DFT results

## CuYOS (P4/nmm)
r2SCAN results
mean longitudinal polar phonon: 40 meV